compound; case; functional; remark; result
aqueous cleavage of the Hf-O bond of Hf(OH)3-OZr(OH)3 (a cluster model of doped or mixed HfO2) by water; hydrolysis in pure H₂O, 3 explicit waters in addition to the reactants; ωB97M-V/SMD//B3LYP-D4; "this method missed its lab check; the change with temperature is unreliable; the metal has fewer neighbors than in many solids, so may react far more easily than its film; the metal may hold too few waters; ωB97M-V's barriers on metals are below measured ones; forms with a further bridge, which can be much lower, were left out"; "Gibbs energy of activation at 80 °C taken as the largest increase from the reactants or any preceding minimum 61.0 kJ/mol; per-bond log10 TST rate (rate in s⁻¹) in water alone at T = 80 °C 3.8; Gibbs energy of activation at 160 °C taken as the largest increase from the reactants or any preceding minimum 63.0 kJ/mol; per-bond log10 TST rate (rate in s⁻¹) in water alone at T = 160 °C 5.4"
aqueous-phase cleavage of the SiF2-Si backbond by HF on an edge of the H-capped Si10 cage model of Si(100); 3 additional explicit H₂O, etchant at 1 mol L⁻¹, associative reaction path; ωB97M-V/SMD//B3LYP-D4; "this method missed its lab check; the change with temperature is unreliable; B3LYP-D4 and ωB97M-V disagree, so the saddle may be misplaced"; "Gibbs energy of activation at 80 °C taken as the largest increase from the reactants or any preceding minimum 67.9 kJ/mol; base-10 logarithm of the per-bond Eyring rate in s⁻¹ at 80 °C and an etchant concentration of 1 mol L⁻¹ 2.8"
Ge–H bond oxidation in GeH(GeH3)F-H (germanium cluster model) by aqueous peracetic acid (PAA); microsolvated by 3 additional H2O, c(etchant) = 1 mol/L, oxidation in multiple steps; ωB97M-V/SMD//B3LYP-D4; "this method missed its lab check; the change with temperature is unreliable; B3LYP-D4 and ωB97M-V disagree, so the saddle may be misplaced; probably too high, as this functional overestimates saddles with a long O-O bond; ωB97M-V's barriers for Ge and SiGe are far above those from measured etch rates"; "Gibbs energy of activation at 80 °C taken as the largest increase from the reactants or any preceding minimum 142.8 kJ/mol; base-10 logarithm of the per-bond Eyring rate in s⁻¹ at 80 °C and an etchant concentration of 1 mol L⁻¹ -8.3"
aqueous-phase scission of the Si-C linkage by HF2⁻ in the SiF3-CH3 cluster representing an organosilicate low-κ dielectric; 2 additional explicit H₂O, etchant at 1 mol L⁻¹, associative reaction path; ωB97M-V/SMD//B3LYP-D4; "this method missed its lab check; the change with temperature is unreliable"; "Gibbs energy of activation at 80 °C taken as the largest increase from the reactants or any preceding minimum 125.7 kJ/mol; base-10 logarithm of the per-bond Eyring rate in s⁻¹ at 80 °C and an etchant concentration of 1 mol L⁻¹ -5.7"
rupture of the Hf–N linkage of Hf(OH)3-NH2, a molecular model of the oxidised hafnium nitride surface, by the F⁻ anion in aqueous medium; 3 additional explicit H₂O, etchant at 1 mol L⁻¹, path starting with binding of the new group at the metal center; ωB97M-V/SMD//B3LYP-D4; "this method missed its lab check; the change with temperature is unreliable; the metal has fewer neighbors than in many solids, so may react far more easily than its film; the metal may hold too few waters; ωB97M-V's barriers on metals are below measured ones"; "Gibbs energy of activation at 80 °C taken as the largest increase from the reactants or any preceding minimum 46.9 kJ/mol; base-10 logarithm of the per-bond Eyring rate in s⁻¹ at 80 °C and an etchant concentration of 1 mol L⁻¹ 5.9"
the aqueous cleavage of the Ge-H bond of GeH3-H by HF2⁻; 3 further explicit waters, etchant at 1 mol/L, direct path with no adduct; ωB97M-V/SMD//B3LYP-D4; "this method missed its lab check; the change with temperature is unreliable; ωB97M-V's barriers for Ge and SiGe are far above those from measured etch rates"; "Gibbs energy of activation at 80 °C taken as the largest increase from the reactants or any preceding minimum 135.8 kJ/mol; base-10 logarithm of the per-bond Eyring rate in s⁻¹ at 80 °C and an etchant concentration of 1 mol L⁻¹ -7.2"
F⁻ attack on an AlF2(H2O)-OAl(OH)2(H2O) cluster representing Al2O3 with Al–O bond rupture in aqueous medium; 3 additional explicit H₂O, etchant at 1 mol L⁻¹, path starting with binding of the new group at the metal center; ωB97M-V/SMD//B3LYP-D4; "this method missed its lab check; the change with temperature is unreliable; the metal has fewer neighbors than in many solids, so may react far more easily than its film; the metal may hold too few waters; ωB97M-V's barriers on metals are below measured ones; forms with a further bridge, which can be much lower, were left out"; "Gibbs energy of activation at 80 °C taken as the largest increase from the reactants or any preceding minimum 39.7 kJ/mol; base-10 logarithm of the per-bond Eyring rate in s⁻¹ at 80 °C and an etchant concentration of 1 mol L⁻¹ 7.0"
aqueous SiF3-OSiH3 + NH2O⁻ reaction (Si–O cleavage, SiO2 cluster model); 3 additional explicit H₂O, etchant at 1 mol L⁻¹, associative reaction path; ωB97M-V/SMD//B3LYP-D4; "this method missed its lab check; the change with temperature is unreliable"; "Gibbs energy of activation at 80 °C taken as the largest increase from the reactants or any preceding minimum 57.7 kJ/mol; base-10 logarithm of the per-bond Eyring rate in s⁻¹ at 80 °C and an etchant concentration of 1 mol L⁻¹ 4.3"
hydrolytic cleavage of the Si–H bond in SiH(SiH3)2-H (a cluster representing silicon) in liquid water; 1 further explicit water, in pure water, direct path with no adduct; ωB97M-V/SMD//B3LYP-D4; "this method missed its lab check; the change with temperature is unreliable"; "Gibbs energy of activation at 80 °C taken as the largest increase from the reactants or any preceding minimum 172.8 kJ/mol; per-bond log10 TST rate (rate in s⁻¹) in water alone at T = 80 °C -12.7; Gibbs energy of activation at 160 °C taken as the largest increase from the reactants or any preceding minimum 185.0 kJ/mol; per-bond log10 TST rate (rate in s⁻¹) in water alone at T = 160 °C -9.4"
H3PO4-induced aluminum–oxygen bond cleavage in [Al(OH)3–OSi(OH)3]⁻ (a molecular model of aluminum silicate) in aqueous medium; 3 additional explicit H₂O, etchant at 1 mol L⁻¹, path starting with binding of the new group at the metal center; ωB97M-V/SMD//B3LYP-D4; "this method missed its lab check; the change with temperature is unreliable; the metal has fewer neighbors than in many solids, so may react far more easily than its film; the metal may hold too few waters; ωB97M-V's barriers on metals are below measured ones; forms with a further bridge, which can be much lower, were left out"; "Gibbs energy of activation at 80 °C taken as the largest increase from the reactants or any preceding minimum 46.5 kJ/mol; base-10 logarithm of the per-bond Eyring rate in s⁻¹ at 80 °C and an etchant concentration of 1 mol L⁻¹ 6.0; Gibbs energy of activation at 160 °C taken as the largest increase from the reactants or any preceding minimum 50.2 kJ/mol; base-10 logarithm of the per-bond Eyring rate in s⁻¹ at 160 °C and an etchant concentration of 1 mol L⁻¹ 6.9"
aqueous cleavage of the Si-O bond of Si(OH)F2-OSiH3 (a cluster model of SiO2) by water (helped by acetic acid); 3 additional explicit H₂O, etchant at 1 mol L⁻¹, associative reaction path; ωB97M-V/SMD//B3LYP-D4; "this method missed its lab check; the change with temperature is unreliable"; "Gibbs energy of activation at 80 °C taken as the largest increase from the reactants or any preceding minimum 50.8 kJ/mol; base-10 logarithm of the per-bond Eyring rate in s⁻¹ at 80 °C and an etchant concentration of 1 mol L⁻¹ 5.4"
aqueous Ge(OH)2F-SiH3 + HF2⁻ reaction (Ge–Si cleavage, SiGe cluster model); 3 additional explicit H₂O, etchant at 1 mol L⁻¹, associative reaction path; ωB97M-V/SMD//B3LYP-D4; "this method missed its lab check; the change with temperature is unreliable; B3LYP-D4 and ωB97M-V disagree, so the saddle may be misplaced; ωB97M-V's barriers for Ge and SiGe are far above those from measured etch rates"; "Gibbs energy of activation at 80 °C taken as the largest increase from the reactants or any preceding minimum 162.6 kJ/mol; base-10 logarithm of the per-bond Eyring rate in s⁻¹ at 80 °C and an etchant concentration of 1 mol L⁻¹ -11.2"
breaking of the Si-O bond in a cluster model of SiO2, Si(OSiH3)3-OSiH3, by HF with H3O⁺ participation in the aqueous phase; 3 more waters included explicitly, 1 mol dm⁻³ etchant with its components already associated, proceeds associatively; ωB97M-V/SMD//B3LYP-D4; "this method missed its lab check; the change with temperature is unreliable"; "Gibbs energy of activation at 80 °C taken as the largest increase from the reactants or any preceding minimum 86.6 kJ/mol; log10(k_Eyring/s⁻¹) per bond at 80 °C with 1 mol/L pre-associated etchant 0.1"
aqueous Si–O hydrolysis (cluster: SiF3-OSiH3, model for: SiO2, reagent: H2O, assisting species: H3PO4); 3 additional explicit H₂O, etchant at 1 mol L⁻¹, associative reaction path; ωB97M-V/SMD//B3LYP-D4; "this method missed its lab check; the change with temperature is unreliable"; "Gibbs energy of activation at 80 °C taken as the largest increase from the reactants or any preceding minimum 57.9 kJ/mol; base-10 logarithm of the per-bond Eyring rate in s⁻¹ at 80 °C and an etchant concentration of 1 mol L⁻¹ 4.3; Gibbs energy of activation at 160 °C taken as the largest increase from the reactants or any preceding minimum 74.1 kJ/mol; base-10 logarithm of the per-bond Eyring rate in s⁻¹ at 160 °C and an etchant concentration of 1 mol L⁻¹ 4.0"
the aqueous cleavage of the Ga-P bond of Ga(OH)2(H2O)-PH2 (a cluster model of GaP) by HF2⁻; 3 further explicit waters, etchant at 1 mol/L, a path on which the metal first binds the new group; ωB97M-V/SMD//B3LYP-D4; "this method missed its lab check; the change with temperature is unreliable; the metal has fewer neighbors than in many solids, so may react far more easily than its film; the metal may hold too few waters; ωB97M-V's barriers on metals are below measured ones"; "Gibbs energy of activation at 80 °C taken as the largest increase from the reactants or any preceding minimum on or off the reaction path 80.7 kJ/mol; base-10 logarithm of the per-bond Eyring rate in s⁻¹ at 80 °C and an etchant concentration of 1 mol L⁻¹ 0.9"
the aqueous cleavage of the Sn-O bond of Sn(OH)3-OZn(OH)(H2O)2 (a cluster model of an oxide of In, Ga, Zn or Sn, such as IGZO or ITO) by water; 3 further explicit waters, in pure water, hydrolysis; ωB97M-V/SMD//B3LYP-D4; "this method missed its lab check; the change with temperature is unreliable; the metal has fewer neighbors than in many solids, so may react far more easily than its film; the metal may hold too few waters; ωB97M-V's barriers on metals are below measured ones; forms with a further bridge, which can be much lower, were left out"; "Gibbs energy of activation at 80 °C taken as the largest increase from the reactants or any preceding minimum 56.0 kJ/mol; per-bond log10 TST rate (rate in s⁻¹) in water alone at T = 80 °C 4.6; Gibbs energy of activation at 160 °C taken as the largest increase from the reactants or any preceding minimum 58.3 kJ/mol; per-bond log10 TST rate (rate in s⁻¹) in water alone at T = 160 °C 5.9"
aqueous cleavage of the Si-O bond of Si(OH)-O at a corner of the prism Si6O9, on the edge between its two triangles, whose other corners bear H (a cluster model of SiO2) by F⁻; 3 additional explicit H₂O, etchant at 1 mol L⁻¹, associative reaction path; ωB97M-V/SMD//B3LYP-D4; "this method missed its lab check; the change with temperature is unreliable"; "Gibbs energy of activation at 80 °C taken as the largest increase from the reactants or any preceding minimum 71.1 kJ/mol; base-10 logarithm of the per-bond Eyring rate in s⁻¹ at 80 °C and an etchant concentration of 1 mol L⁻¹ 2.3"
the aqueous cleavage of the Ge-N bond of Ge(OH)3-NH2 (a cluster model of the oxidised surface of a nitride of Ge) by HCl; 3 further explicit waters, etchant at 1 mol/L, its parts already together, associative path; ωB97M-V/SMD//B3LYP-D4; "this method missed its lab check; the change with temperature is unreliable"; "Gibbs energy of activation at 80 °C taken as the largest increase from the reactants or any preceding minimum on or off the reaction path 35.4 kJ/mol; log10(k_Eyring/s⁻¹) per bond at 80 °C with 1 mol/L pre-associated etchant 7.6"
the aqueous cleavage of the V-O bond of VO(OH)2-OVO(OH)2 (a cluster model of V2O5) by HCl; 3 further explicit waters, etchant at 1 mol/L, its parts already together, a path on which the metal first binds the new group; ωB97M-V/SMD//B3LYP-D4; "this method missed its lab check; the change with temperature is unreliable; the metal has fewer neighbors than in many solids, so may react far more easily than its film; the metal may hold too few waters; ωB97M-V's barriers on metals are below measured ones; forms with a further bridge, which can be much lower, were left out"; "Gibbs energy of activation at 80 °C taken as the largest increase from the reactants or any preceding minimum 63.9 kJ/mol; log10(k_Eyring/s⁻¹) per bond at 80 °C with 1 mol/L pre-associated etchant 3.4"
aqueous cleavage of the Si-O bond of SiF3-OSi(CH3)3 (a cluster model of a silylated oxide or low-k film) by water (helped by H3PO4); 3 additional explicit H₂O, etchant at 1 mol L⁻¹, associative reaction path; ωB97M-V/SMD//B3LYP-D4; "this method missed its lab check; the change with temperature is unreliable"; "Gibbs energy of activation at 80 °C taken as the largest increase from the reactants or any preceding minimum 68.3 kJ/mol; base-10 logarithm of the per-bond Eyring rate in s⁻¹ at 80 °C and an etchant concentration of 1 mol L⁻¹ 2.8; Gibbs energy of activation at 160 °C taken as the largest increase from the reactants or any preceding minimum 86.4 kJ/mol; base-10 logarithm of the per-bond Eyring rate in s⁻¹ at 160 °C and an etchant concentration of 1 mol L⁻¹ 2.5"
F⁻ attack on a Si(OSiH3)3-OSiH3 cluster representing SiO2 with Si–O bond rupture in aqueous medium; 3 additional explicit H₂O, etchant at 1 mol L⁻¹, associative reaction path; ωB97M-V/SMD//B3LYP-D4; "this method missed its lab check; the change with temperature is unreliable"; "Gibbs energy of activation at 80 °C taken as the largest increase from the reactants or any preceding minimum 92.1 kJ/mol; base-10 logarithm of the per-bond Eyring rate in s⁻¹ at 80 °C and an etchant concentration of 1 mol L⁻¹ -0.8"
Si-Si bond cleavage in SiH(SiH3)2-SiH3 (a cluster model of silicon) by OH⁻ in aqueous solution; 3 additional explicit H₂O, etchant at 1 mol L⁻¹, associative reaction path; ωB97M-V/SMD//B3LYP-D4; "this method missed its lab check; the change with temperature is unreliable"; "Gibbs energy of activation at 80 °C taken as the largest increase from the reactants or any preceding minimum 73.4 kJ/mol; base-10 logarithm of the per-bond Eyring rate in s⁻¹ at 80 °C and an etchant concentration of 1 mol L⁻¹ 2.0"
H3PO4-mediated hydrolytic cleavage of the Si–Si bond of the silicon model cluster Si(SiH3)F2-SiH3 in water; 3 additional explicit H₂O, etchant at 1 mol L⁻¹, associative reaction path; ωB97M-V/SMD//B3LYP-D4; "this method missed its lab check; the change with temperature is unreliable"; "Gibbs energy of activation at 80 °C taken as the largest increase from the reactants or any preceding minimum 95.8 kJ/mol; base-10 logarithm of the per-bond Eyring rate in s⁻¹ at 80 °C and an etchant concentration of 1 mol L⁻¹ -1.3; Gibbs energy of activation at 160 °C taken as the largest increase from the reactants or any preceding minimum 111.3 kJ/mol; base-10 logarithm of the per-bond Eyring rate in s⁻¹ at 160 °C and an etchant concentration of 1 mol L⁻¹ -0.5"
the aqueous cleavage of the Si-N bond of SiF3-NHSiH3 (a cluster model of silicon nitride) by water (helped by H2SO4); 3 further explicit waters, etchant at 1 mol/L, its parts already together, associative path; ωB97M-V/SMD//B3LYP-D4; "this method missed its lab check; the change with temperature is unreliable; rough, as its top isn't a saddle; ωB97M-V's Si-N barriers are far below those from measured etch rates"; "Gibbs energy of activation at 80 °C taken as the largest increase from the reactants or any preceding minimum 52.7 kJ/mol; log10(k_Eyring/s⁻¹) per bond at 80 °C with 1 mol/L pre-associated etchant 5.1; Gibbs energy of activation at 160 °C taken as the largest increase from the reactants or any preceding minimum 67.5 kJ/mol; log10(k_Eyring/s⁻¹) per bond at 160 °C with 1 mol/L pre-associated etchant 4.8"